Simulation summary

Formula	System	Functional	Remark	Result
amorphous In-Ga oxide (In:Ga = 3:1)	O atom (neighbours Ga at 1.93 Å (which has 4 O), In at 2.13 Å (5 O), In at 2.27 Å (6 O), In at 2.29 Å (6 O)), defect-free, quenched sample 5, 1 eV broadening, energy scale calibrated to ZnO's measured peak	LAK with a full core hole on r2SCAN geometries	not checked against measurements; a learned potential made the glass	peak cross-section of the O K-edge absorption (1st of 2 peaks) 1.07 Mb; peak cross-section of the O K-edge absorption (2nd of 2 peaks) 0.92 Mb
amorphous In-Ga-O with In:Ga = 2:1	O atom (neighbours In at 2.12 Å (which has 6 O), In at 2.15 Å (3 O), In at 2.19 Å (6 O); 3.67 Å from the defect) at an O vacancy (charge 0; the missing O was bonded to 4 In; nearest metals In at 1.8 Å, In at 2.1 Å, In at 2.3 Å, In at 2.7 Å and Ga at 3.7 Å), 1 eV broadening, energy scale calibrated to ZnO's measured peak	LAK with a full core hole on r2SCAN geometries	not checked against measurements; a learned potential made the glass	peak cross-section of the O K-edge absorption (1st of 3 peaks) 0.90 Mb; peak cross-section of the O K-edge absorption (2nd of 3 peaks) 0.71 Mb; peak cross-section of the O K-edge absorption (3rd of 3 peaks) 0.42 Mb
amorphous In-Zn-O with In:Zn = 1:2	O atom (neighbours Zn at 1.97 Å (which has 4 O), Zn at 1.99 Å (5 O), Zn at 2.11 Å (4 O), In at 2.15 Å (6 O)), defect-free, quenched sample 5, 1 eV broadening, energy scale calibrated to ZnO's measured peak	r2SCAN with half a core hole	not checked against measurements; a learned potential made the glass	peak cross-section of the O K-edge absorption (1st of 2 peaks) 1.01 Mb; peak cross-section of the O K-edge absorption (2nd of 2 peaks) 1.14 Mb
amorphous indium gallium zinc oxide with an atomic ratio of In:Ga:Zn = 1:3:6	O atom (neighbours Ga at 1.84 Å (which has 4 O), Ga at 1.89 Å (4 O), Zn at 2.01 Å (5 O)), defect-free, quenched sample 5, 1 eV broadening, energy scale calibrated to ZnO's measured peak	r2SCAN with half a core hole	not checked against measurements; a learned potential made the glass	peak cross-section of the O K-edge absorption (1st of 2 peaks) 1.41 Mb; peak cross-section of the O K-edge absorption (2nd of 2 peaks) 0.67 Mb
amorphous Ga-Zn-O with Ga:Zn = 1:1	O atom (neighbours Zn at 1.89 Å (which has 4 O), Zn at 1.90 Å (4 O), Zn at 1.91 Å (4 O)), defect-free, quenched sample 3, 1 eV broadening, energy scale calibrated to ZnO's measured peak	r2SCAN with a full core hole	not checked against measurements; a learned potential made the glass	peak cross-section of the O K-edge absorption (1st of 4 peaks) 1.07 Mb; peak cross-section of the O K-edge absorption (2nd of 4 peaks) 1.00 Mb; peak cross-section of the O K-edge absorption (3rd of 4 peaks) 0.50 Mb; peak cross-section of the O K-edge absorption (4th of 4 peaks) 0.48 Mb
amorphous In-Ga-O with In:Ga = 1:5	O atom (of a hydroxyl; neighbours Ga at 2.02 Å (which has 5 O), Ga at 2.15 Å (5 O), In at 2.32 Å (6 O); H at 0.991 Å; 0.99 Å from the defect) at interstitial H (charge +1; as a hydroxyl; nearest metals Ga at 2.5 Å, Ga at 2.6 Å, In at 2.8 Å, Ga at 2.8 Å and Ga at 2.8 Å), 1 eV broadening, energy scale calibrated to ZnO's measured peak	r2SCAN with half a core hole	not checked against measurements; a learned potential made the glass; includes a lasting rearrangement of the glass	peak cross-section of the O K-edge absorption (1st of 2 peaks) 0.90 Mb; peak cross-section of the O K-edge absorption (2nd of 2 peaks) 1.37 Mb
amorphous In-Ga-O with In:Ga = 1:1	O atom (of a hydroxyl; neighbours Ga at 2.15 Å (which has 5 O), In at 2.16 Å (5 O), In at 2.35 Å (6 O); H at 0.979 Å; 0.98 Å from the defect) at interstitial H (charge +1; as a hydroxyl; nearest metals Ga at 2.5 Å, In at 2.6 Å, In at 2.9 Å, Ga at 3.1 Å and Ga at 3.2 Å), 1 eV broadening, energy scale calibrated to ZnO's measured peak	r2SCAN with a full core hole	not checked against measurements; a learned potential made the glass	peak cross-section of the O K-edge absorption (1st of 2 peaks) 1.33 Mb; peak cross-section of the O K-edge absorption (2nd of 2 peaks) 1.03 Mb
amorphous InGaZnO4 of low density (4.75 g/cm³)	O atom (neighbours Zn at 1.84 Å (which has 3 O), Zn at 1.91 Å (4 O), In at 2.02 Å (4 O)), defect-free, quenched sample 6, rearranged to a lower form, 1 eV broadening, energy scale calibrated to ZnO's measured peak	r2SCAN with a full core hole	not checked against measurements; a learned potential made the glass	peak cross-section of the O K-edge absorption (1st of 3 peaks) 1.08 Mb; peak cross-section of the O K-edge absorption (2nd of 3 peaks) 0.70 Mb; peak cross-section of the O K-edge absorption (3rd of 3 peaks) 0.50 Mb
amorphous indium gallium zinc oxide with an atomic ratio of In:Ga:Zn = 4:1:1	O atom (neighbours Ga at 1.92 Å (which has 4 O), In at 2.13 Å (6 O), In at 2.30 Å (6 O), In at 2.34 Å (6 O)), defect-free, quenched sample 6, 1 eV broadening, energy scale calibrated to ZnO's measured peak	LAK with a full core hole on r2SCAN geometries	not checked against measurements; a learned potential made the glass	peak cross-section of the O K-edge absorption (1st of 2 peaks) 1.32 Mb; peak cross-section of the O K-edge absorption (2nd of 2 peaks) 0.81 Mb
amorphous indium gallium zinc oxide with an atomic ratio of In:Ga:Zn = 1:4:1	O atom (neighbours Ga at 1.89 Å (which has 5 O), Zn at 1.96 Å (4 O), In at 2.07 Å (5 O)), defect-free, quenched sample 3, 1 eV broadening, energy scale calibrated to ZnO's measured peak	r2SCAN with a full core hole	not checked against measurements; a learned potential made the glass	peak cross-section of the O K-edge absorption (1st of 3 peaks) 1.07 Mb; peak cross-section of the O K-edge absorption (2nd of 3 peaks) 0.60 Mb; peak cross-section of the O K-edge absorption (3rd of 3 peaks) 0.58 Mb
amorphous Ga-Zn-O with Ga:Zn = 2:1	O atom (neighbours Ga at 1.86 Å (which has 4 O), Zn at 2.00 Å (4 O), Zn at 2.01 Å (4 O), Zn at 2.15 Å (4 O)), defect-free, quenched sample 8, rearranged to a lower form, 1 eV broadening, energy scale calibrated to ZnO's measured peak	r2SCAN with a full core hole	not checked against measurements; a learned potential made the glass	peak cross-section of the O K-edge absorption (1st of 3 peaks) 0.99 Mb; peak cross-section of the O K-edge absorption (2nd of 3 peaks) 1.39 Mb; peak cross-section of the O K-edge absorption (3rd of 3 peaks) 0.33 Mb
amorphous indium gallium zinc oxide with an atomic ratio of In:Ga:Zn = 3:1:1	O atom (neighbours Zn at 1.89 Å (which has 4 O), In at 2.03 Å (5 O), In at 2.12 Å (5 O)), defect-free, quenched sample 5, 1 eV broadening, energy scale calibrated to ZnO's measured peak	r2SCAN with a full core hole	not checked against measurements; a learned potential made the glass	peak cross-section of the O K-edge absorption (1st of 3 peaks) 0.60 Mb; peak cross-section of the O K-edge absorption (2nd of 3 peaks) 0.90 Mb; peak cross-section of the O K-edge absorption (3rd of 3 peaks) 0.89 Mb
amorphous Ga-Zn-O with Ga:Zn = 1:2	O atom (neighbours Zn at 1.85 Å (which has 3 O), Ga at 1.87 Å (4 O), Ga at 1.91 Å (4 O); 1.99 Å from the defect) at an O vacancy (charge +2; the missing O was bonded to 1 Ga and 2 Zn; nearest metals Zn at 1.8 Å, Ga at 1.9 Å, Zn at 2.2 Å, Ga at 3.1 Å and Zn at 3.4 Å), 1 eV broadening, energy scale calibrated to ZnO's measured peak	LAK with a full core hole on r2SCAN geometries	not checked against measurements; a learned potential made the glass; includes a lasting rearrangement of the glass	peak cross-section of the O K-edge absorption (1st of 2 peaks) 0.84 Mb; peak cross-section of the O K-edge absorption (2nd of 2 peaks) 1.00 Mb
amorphous indium gallium zinc oxide with an atomic ratio of In:Ga:Zn = 10:1:1	O atom (neighbours In at 2.04 Å (which has 5 O), In at 2.11 Å (5 O), In at 2.14 Å (5 O); 2.62 Å from the defect) at an O vacancy (charge +2; the missing O was bonded to 4 In; nearest metals In at 2.1 Å, In at 2.4 Å, In at 2.4 Å, In at 2.7 Å and In at 3.6 Å), 1 eV broadening, energy scale calibrated to ZnO's measured peak	r2SCAN with half a core hole	not checked against measurements; a learned potential made the glass	peak cross-section of the O K-edge absorption (1st of 4 peaks) 0.91 Mb; peak cross-section of the O K-edge absorption (2nd of 4 peaks) 0.94 Mb; peak cross-section of the O K-edge absorption (3rd of 4 peaks) 0.69 Mb; peak cross-section of the O K-edge absorption (4th of 4 peaks) 0.58 Mb
amorphous In-Ga-Zn oxide (In:Ga:Zn = 3:2:1)	O atom (neighbours Ga at 1.86 Å (which has 4 O), Zn at 1.99 Å (4 O), In at 2.04 Å (4 O)), defect-free, quenched sample 5, 1 eV broadening, energy scale calibrated to ZnO's measured peak	LAK with a full core hole on r2SCAN geometries	not checked against measurements; a learned potential made the glass	peak cross-section of the O K-edge absorption (1st of 4 peaks) 0.91 Mb; peak cross-section of the O K-edge absorption (2nd of 4 peaks) 0.84 Mb; peak cross-section of the O K-edge absorption (3rd of 4 peaks) 0.46 Mb; peak cross-section of the O K-edge absorption (4th of 4 peaks) 0.41 Mb
amorphous In2O3	O atom (neighbours In at 2.07 Å (which has 6 O), In at 2.16 Å (6 O), In at 2.19 Å (6 O), In at 2.28 Å (7 O)), defect-free, quenched sample 6, 1 eV broadening, energy scale calibrated to ZnO's measured peak	r2SCAN with a full core hole	not checked against measurements; a learned potential made the glass	peak cross-section of the O K-edge absorption (1st of 2 peaks) 1.41 Mb; peak cross-section of the O K-edge absorption (2nd of 2 peaks) 0.93 Mb
amorphous indium gallium zinc oxide with an atomic ratio of In:Ga:Zn = 1:3:2	O atom (neighbours In at 2.05 Å (which has 5 O), In at 2.08 Å (5 O), Zn at 2.22 Å (5 O)), defect-free, quenched sample 7, 1 eV broadening, energy scale calibrated to ZnO's measured peak	r2SCAN with a full core hole	not checked against measurements; a learned potential made the glass	peak cross-section of the O K-edge absorption (1st of 3 peaks) 0.79 Mb; peak cross-section of the O K-edge absorption (2nd of 3 peaks) 0.79 Mb; peak cross-section of the O K-edge absorption (3rd of 3 peaks) 0.45 Mb
amorphous indium gallium zinc oxide with an atomic ratio of In:Ga:Zn = 1:2:1	O atom (neighbours Ga at 1.86 Å (which has 4 O), Ga at 1.86 Å (5 O), In at 2.25 Å (6 O)), defect-free, quenched sample 7, 1 eV broadening, energy scale calibrated to ZnO's measured peak	r2SCAN with a full core hole	not checked against measurements; a learned potential made the glass	peak cross-section of the O K-edge absorption (1st of 2 peaks) 1.07 Mb; peak cross-section of the O K-edge absorption (2nd of 2 peaks) 1.00 Mb
amorphous In-Zn-O with In:Zn = 5:1	O atom (neighbours In at 2.14 Å (which has 6 O), In at 2.16 Å (5 O), In at 2.16 Å (6 O), In at 2.32 Å (6 O)), defect-free, quenched sample 1, 1 eV broadening, energy scale calibrated to ZnO's measured peak	LAK with a full core hole on r2SCAN geometries	not checked against measurements; a learned potential made the glass	peak cross-section of the O K-edge absorption (1st of 4 peaks) 0.97 Mb; peak cross-section of the O K-edge absorption (2nd of 4 peaks) 0.66 Mb; peak cross-section of the O K-edge absorption (3rd of 4 peaks) 0.71 Mb; peak cross-section of the O K-edge absorption (4th of 4 peaks) 0.37 Mb
amorphous Ga2O3	O atom (neighbours Ga at 1.84 Å (which has 4 O), Ga at 1.89 Å (4 O), Ga at 1.93 Å (4 O)), defect-free, quenched sample 7, 1 eV broadening, energy scale calibrated to ZnO's measured peak	r2SCAN with half a core hole	not checked against measurements; a learned potential made the glass	peak cross-section of the O K-edge absorption (1st of 3 peaks) 0.87 Mb; peak cross-section of the O K-edge absorption (2nd of 3 peaks) 1.33 Mb; peak cross-section of the O K-edge absorption (3rd of 3 peaks) 0.54 Mb
amorphous indium gallium zinc oxide with an atomic ratio of In:Ga:Zn = 2:2:1	O atom (neighbours Ga at 1.86 Å (which has 4 O), In at 2.10 Å (5 O), In at 2.13 Å (6 O)), defect-free, quenched sample 5, 1 eV broadening, energy scale calibrated to ZnO's measured peak	LAK with a full core hole on r2SCAN geometries	not checked against measurements; a learned potential made the glass	peak cross-section of the O K-edge absorption (1st of 4 peaks) 0.81 Mb; peak cross-section of the O K-edge absorption (2nd of 4 peaks) 0.83 Mb; peak cross-section of the O K-edge absorption (3rd of 4 peaks) 0.81 Mb; peak cross-section of the O K-edge absorption (4th of 4 peaks) 0.49 Mb
amorphous indium gallium zinc oxide with an atomic ratio of In:Ga:Zn = 1:1:2	O atom (neighbours Ga at 1.82 Å (which has 4 O), Zn at 1.93 Å (5 O), In at 2.21 Å (6 O)), defect-free, quenched sample 6, 1 eV broadening, energy scale calibrated to ZnO's measured peak	r2SCAN with a full core hole	not checked against measurements; a learned potential made the glass	peak cross-section of the O K-edge absorption (1st of 2 peaks) 1.01 Mb; peak cross-section of the O K-edge absorption (2nd of 2 peaks) 0.88 Mb
amorphous indium gallium zinc oxide with an atomic ratio of In:Ga:Zn = 2:1:3	O atom (of a hydroxyl; neighbours Zn at 1.89 Å (which has 4 O), Zn at 2.04 Å (5 O), In at 2.30 Å (6 O); H at 0.970 Å; 0.97 Å from the defect) at interstitial H (charge +1; as a hydroxyl; nearest metals Zn at 2.3 Å, Zn at 2.4 Å, Ga at 2.5 Å, In at 2.9 Å and In at 2.9 Å), 1 eV broadening, energy scale calibrated to ZnO's measured peak	LAK with a full core hole on r2SCAN geometries	not checked against measurements; a learned potential made the glass	peak cross-section of the O K-edge absorption (1st of 3 peaks) 1.38 Mb; peak cross-section of the O K-edge absorption (2nd of 3 peaks) 0.83 Mb; peak cross-section of the O K-edge absorption (3rd of 3 peaks) 0.66 Mb
amorphous In-Ga-O with In:Ga = 1:2	O atom (neighbours Ga at 1.96 Å (which has 5 O), Ga at 2.02 Å (5 O), In at 2.14 Å (5 O), Ga at 2.24 Å (6 O)), defect-free, quenched sample 1, 1 eV broadening, energy scale calibrated to ZnO's measured peak	r2SCAN with a full core hole	not checked against measurements; a learned potential made the glass	peak cross-section of the O K-edge absorption (1st of 3 peaks) 1.38 Mb; peak cross-section of the O K-edge absorption (2nd of 3 peaks) 0.69 Mb; peak cross-section of the O K-edge absorption (3rd of 3 peaks) 0.41 Mb
amorphous In-Zn-O with In:Zn = 1:3	O atom (neighbours Zn at 2.09 Å (which has 4 O), In at 2.17 Å (6 O), In at 2.26 Å (6 O), In at 2.27 Å (6 O), Zn at 2.34 Å (4 O)), defect-free, quenched sample 7, rearranged to a lower form, 1 eV broadening, energy scale calibrated to ZnO's measured peak	LAK with a full core hole on r2SCAN geometries	not checked against measurements; a learned potential made the glass	peak cross-section of the O K-edge absorption (1st of 3 peaks) 1.04 Mb; peak cross-section of the O K-edge absorption (2nd of 3 peaks) 0.74 Mb; peak cross-section of the O K-edge absorption (3rd of 3 peaks) 0.75 Mb
amorphous indium gallium zinc oxide with an atomic ratio of In:Ga:Zn = 5:1:6	O atom (neighbours Ga at 1.81 Å (which has 4 O), Zn at 2.13 Å (4 O), In at 2.18 Å (6 O), In at 2.30 Å (6 O)), defect-free, quenched sample 7, rearranged to a lower form, 1 eV broadening, energy scale calibrated to ZnO's measured peak	LAK with a full core hole on r2SCAN geometries	not checked against measurements; a learned potential made the glass	peak cross-section of the O K-edge absorption (1st of 3 peaks) 1.18 Mb; peak cross-section of the O K-edge absorption (2nd of 3 peaks) 0.63 Mb; peak cross-section of the O K-edge absorption (3rd of 3 peaks) 0.54 Mb